Relaxed structures from a DFT study of a Ga vacancy near the interface of pseudomorphic In0.5Ga0.5As on InP(001)

They can include metastable forms and reference structures, such as a clean host or a free molecule. Learned potentials proposed many of the starting structures, and made any amorphous part.

A periodic cell (As112Ga47In144P80, charge -3), relaxed in HSE06:
383
Lattice="11.8138 11.8138 0 -11.8138 11.8138 0 0 0 35.5036" pbc="T T T"
As 1.535 4.34 0.748
As -7.443 7.476 0.748
As -1.534 7.473 0.746
As 4.373 7.474 0.75
As -4.374 10.249 0.746
As 1.535 10.246 0.748
As -7.443 13.382 0.748
As -1.536 13.382 0.748
As 4.373 13.381 0.749
As 1.533 16.155 0.749
As 7.443 16.154 0.748
As 1.533 22.062 0.75
As -1.534 1.568 0.75
As 7.442 10.246 0.752
As -4.373 16.154 0.75
As -1.536 19.289 0.752
Ga -2.954 2.954 2.24
Ga 2.953 2.954 2.24
In -5.907 5.908 2.19
In 0.001 5.907 2.192
In 5.908 5.909 2.197
Ga -8.862 8.861 2.24
Ga -2.954 8.861 2.232
Ga 2.954 8.861 2.24
Ga 8.86 8.861 2.246
In -5.909 11.815 2.192
In -0.001 11.814 2.19
In 5.907 11.814 2.195
In 11.811 11.813 2.197
Ga -2.954 14.767 2.241
Ga 2.953 14.768 2.237
In -0.001 17.721 2.195
As -1.595 4.453 3.679
As 4.309 4.451 3.68
As -4.31 7.367 3.674
As 1.599 7.361 3.679
As -7.507 10.361 3.679
As -1.598 10.355 3.674
As 4.311 10.357 3.68
As 10.216 10.36 3.685
As -10.217 13.27 3.68
As -4.313 13.269 3.679
As 1.596 13.269 3.675
As 7.506 13.27 3.68
As -1.6 16.266 3.68
As 4.31 16.266 3.675
As -4.31 19.176 3.685
As 1.595 19.179 3.68
In -0.001 2.952 5.143
In -5.91 8.86 5.136
In 0.002 8.862 5.136
In 5.91 8.864 5.147
In -5.907 14.77 5.143
In -0.001 14.768 5.136
In 5.906 14.768 5.136
In -0.004 20.671 5.147
Ga -2.953 5.914 5.169
Ga 2.957 5.909 5.181
Ga -8.865 11.813 5.181
Ga -2.955 11.808 5.169
Ga 2.953 11.816 5.172
Ga 8.857 11.814 5.185
Ga -2.951 17.722 5.185
Ga 2.953 17.72 5.172
As -4.322 4.435 6.608
As 1.586 4.424 6.621
As -1.58 7.389 6.619
As 4.327 7.386 6.623
As -10.235 10.336 6.623
As -4.328 10.332 6.62
As 1.588 10.33 6.617
As 7.494 10.331 6.627
As -7.494 13.298 6.622
As -1.585 13.286 6.608
As 4.323 13.295 6.614
As 10.232 13.296 6.623
As -4.326 16.24 6.623
As 1.583 16.241 6.614
As -1.588 19.205 6.627
As 4.318 19.206 6.617
Ga -2.96 2.961 8.088
Ga 2.953 2.954 8.11
In 0.007 5.909 8.107
In 5.927 5.928 8.124
Ga -2.954 8.861 8.093
Ga 2.968 8.867 8.102
Ga 8.86 8.861 8.13
In -5.915 11.812 8.107
In 0.004 11.815 8.094
In 5.905 11.815 8.107
In 11.792 11.794 8.124
Ga -2.949 14.761 8.088
Ga 2.953 14.768 8.088
In 0.001 17.72 8.107
In 5.901 17.72 8.094
Ga 2.938 20.668 8.102
As 7.501 13.308 9.54
As -1.596 16.227 9.541
As -1.587 4.427 9.557
As 4.322 4.432 9.56
As -4.32 7.388 9.557
As 1.607 7.384 9.562
As -7.515 10.337 9.562
As -1.589 10.334 9.557
As 4.335 10.319 9.568
As 10.211 10.337 9.586
As -10.231 13.29 9.56
As -4.321 13.294 9.558
As 1.596 13.29 9.554
As 4.31 16.245 9.554
As -4.305 19.199 9.586
As 1.57 19.217 9.568
Ga -2.957 5.901 11.027
In -5.923 8.858 11.033
In 0.015 8.864 11.033
Ga -2.951 11.821 11.028
Ga 2.976 11.816 11.019
In 0.005 14.778 11.024
In 5.9 14.757 11.024
Ga 2.93 17.72 11.019
In -0.012 2.937 11.056
Ga 2.993 5.928 11.055
In 6.009 8.957 11.107
Ga -8.901 11.793 11.055
Ga 8.759 11.775 11.071
In -5.896 14.784 11.056
Ga -2.853 17.76 11.071
In -0.103 20.579 11.107
As -4.325 4.434 12.491
As 1.595 4.442 12.486
As -1.579 7.374 12.49
As 4.389 7.382 12.496
As -10.297 10.34 12.496
As -4.329 10.348 12.49
As 1.606 10.343 12.492
As -7.503 13.28 12.486
As -1.583 13.288 12.491
As 4.335 13.271 12.503
As 10.222 13.258 12.49
As -4.317 16.277 12.49
As 1.57 16.265 12.503
As 4.3 19.192 12.492
As 7.69 10.226 12.615
As -1.784 19.31 12.615
Ga -2.954 8.861 13.935
Ga 3.012 8.861 13.935
In 6.004 11.742 13.875
Ga 8.86 14.737 13.935
Ga -2.955 14.799 13.935
Ga 2.953 14.768 13.918
In -0.099 17.793 13.875
Ga 2.894 20.674 13.935
Ga 2.953 2.954 13.953
In 0.013 5.904 13.986
In -5.921 11.817 13.986
In 0.013 11.818 13.968
In 5.893 17.717 13.968
In 11.711 11.737 14.078
In -5.805 17.798 14.078
As 10.012 10.183 15.285
As -4.107 19.352 15.285
As -1.595 4.403 15.419
As 4.326 4.422 15.405
As -4.316 7.405 15.42
As 1.619 7.41 15.417
As -7.528 10.312 15.417
As -1.592 10.317 15.42
As 4.376 10.308 15.413
As -10.234 13.299 15.405
As -4.313 13.318 15.419
As 1.608 13.312 15.424
As 7.513 13.287 15.42
As -1.607 16.248 15.42
As 4.298 16.223 15.424
As 1.53 19.227 15.413
In 6.014 8.762 16.825
Ga 2.994 11.793 16.828
Ga 8.958 11.764 16.81
Ga 2.912 17.742 16.828
Ga -3.053 17.771 16.81
In -0.109 20.773 16.825
In 0.006 2.942 16.911
Ga -2.951 5.901 16.856
Ga 2.977 5.905 16.864
In -5.924 8.863 16.9
In 0.016 8.858 16.9
Ga -8.885 11.816 16.865
Ga -2.957 11.821 16.856
In 5.919 14.749 16.877
In -5.914 14.779 16.911
In -0.014 14.786 16.877
As -4.378 4.519 18.34
As 1.539 4.524 18.344
As -1.531 7.296 18.342
As 4.392 7.308 18.333
As -10.3 10.414 18.333
As -4.377 10.426 18.342
As 1.551 10.431 18.336
As 7.449 10.43 18.311
As -7.447 13.197 18.344
As -1.53 13.203 18.34
As 4.379 13.197 18.339
As 1.526 16.338 18.339
As -1.543 19.105 18.311
As 4.354 19.104 18.336
As 10.274 13.212 18.357
As -4.369 16.323 18.357
In 0.002 0.004 19.93
In -2.951 2.959 19.896
In 2.953 2.954 19.896
In 0.005 5.907 19.94
In 5.903 5.903 19.93
In -2.954 8.861 19.891
In 2.968 8.855 19.882
In 8.86 8.861 19.854
In -5.913 11.814 19.94
In 0.007 11.812 19.927
In 5.928 11.794 19.913
In -2.957 14.763 19.896
In 2.953 14.768 19.874
In -0.023 17.742 19.913
In 5.899 17.723 19.927
In 2.937 20.68 19.883
P 1.472 1.498 21.406
P -1.471 4.419 21.408
P -4.44 7.404 21.397
P 1.475 7.409 21.4
P 7.38 7.407 21.39
P -7.383 10.313 21.4
P -1.468 10.317 21.397
P 4.44 10.32 21.395
P -4.436 13.302 21.408
P 1.473 13.313 21.395
P 7.374 13.312 21.396
P -7.379 16.223 21.406
P -1.468 16.224 21.396
P 4.433 16.222 21.395
P 1.466 19.215 21.396
P -1.474 22.129 21.39
In 2.953 5.907 22.849
In -8.861 11.814 22.849
In 2.957 11.814 22.84
In 8.862 11.812 22.836
In -2.956 17.723 22.836
In 2.949 17.722 22.84
In 0 2.955 22.886
In -2.956 5.912 22.851
In -5.91 8.861 22.884
In 0.002 8.861 22.884
In 5.911 8.858 22.874
In -2.952 11.809 22.851
In -5.907 14.767 22.886
In 0 14.769 22.878
In 5.906 14.766 22.878
In -0.005 20.678 22.874
P -4.428 4.438 24.349
P 4.426 7.379 24.348
P -10.334 10.342 24.348
P 1.483 10.347 24.348
P 7.389 10.345 24.344
P -1.48 13.283 24.349
P 4.424 13.285 24.348
P 10.329 13.284 24.348
P -4.423 16.252 24.348
P 1.482 16.25 24.348
P -1.483 19.19 24.344
P 4.423 19.188 24.348
P 1.481 4.439 24.353
P -1.482 7.381 24.353
P -4.425 10.34 24.353
P -7.388 13.282 24.353
In -0.001 0 25.813
In -2.954 2.954 25.813
In 2.953 2.954 25.817
In -5.909 5.907 25.816
In -0.001 5.909 25.818
In 5.907 5.907 25.813
In -8.862 8.86 25.814
In -2.954 8.861 25.821
In 2.955 8.861 25.814
In 8.86 8.861 25.809
In -5.906 11.813 25.818
In 0.001 11.815 25.816
In 5.908 11.813 25.811
In -2.953 14.768 25.813
In 2.953 14.768 25.814
In -0.002 17.722 25.811
P 1.474 1.476 27.297
P -1.477 4.43 27.297
P 4.432 4.432 27.297
P -4.433 7.383 27.299
P 1.476 7.386 27.297
P 7.383 7.385 27.295
P -7.383 10.336 27.297
P -1.475 10.339 27.299
P 4.432 10.339 27.296
P 10.337 10.337 27.295
P -4.43 13.291 27.297
P 1.476 13.291 27.298
P 7.381 13.291 27.296
P -1.475 16.245 27.296
P 4.43 16.244 27.298
P 1.474 19.197 27.296
In -0.001 2.954 28.766
In -2.954 5.906 28.769
In 2.954 5.908 28.767
In -5.908 8.86 28.768
In 0.001 8.861 28.768
In 5.908 8.861 28.765
In -8.861 11.814 28.767
In -2.953 11.815 28.769
In 2.954 11.814 28.767
In 8.86 11.814 28.765
In -5.907 14.768 28.766
In 0 14.769 28.766
In 5.907 14.767 28.766
In -2.954 17.722 28.765
In 2.952 17.721 28.767
In -0.001 20.675 28.765
P -1.483 1.483 30.244
P 1.482 4.424 30.244
P -7.39 7.391 30.245
P -1.482 7.391 30.245
P 4.426 7.392 30.244
P -4.426 10.331 30.245
P 1.483 10.331 30.245
P 7.389 10.331 30.244
P -7.389 13.298 30.244
P -1.481 13.299 30.245
P 4.425 13.298 30.245
P -4.425 16.238 30.244
P 1.481 16.238 30.245
P 7.388 16.236 30.246
P -1.482 19.205 30.244
P 1.481 22.144 30.244
In -0.001 0 31.7
In -2.954 2.952 31.737
In 2.953 2.954 31.736
In -5.908 5.907 31.701
In 0 5.907 31.7
In 5.907 5.908 31.7
In -8.862 8.861 31.737
In -2.954 8.861 31.737
In 2.955 8.861 31.737
In 8.86 8.861 31.737
In -5.908 11.815 31.7
In 0 11.815 31.701
In 5.907 11.814 31.701
In -2.954 14.769 31.737
In 2.953 14.768 31.737
In -0.001 17.722 31.701
P -1.471 4.451 33.193
P 4.436 4.452 33.194
P -4.437 7.363 33.194
P 1.472 7.363 33.194
P -7.379 10.359 33.194
P -1.471 10.359 33.194
P 4.437 10.358 33.195
P 10.342 10.358 33.195
P -10.344 13.27 33.194
P -4.437 13.271 33.193
P 1.471 13.27 33.195
P 7.378 13.269 33.195
P -1.472 16.266 33.195
P 4.436 16.265 33.195
P -4.436 19.177 33.195
P 1.47 19.177 33.195
In -5.908 8.861 34.65
In 0.001 8.861 34.65
In 0 2.953 34.652
In -2.953 5.907 34.696
In 2.954 5.908 34.698
In 5.908 8.861 34.654
In -8.862 11.814 34.698
In -2.954 11.815 34.696
In 2.954 11.814 34.698
In 8.86 11.814 34.7
In -5.907 14.769 34.652
In -0.001 14.768 34.652
In 5.907 14.767 34.652
In -2.954 17.722 34.7
In 2.952 17.721 34.698
In -0.001 20.674 34.654
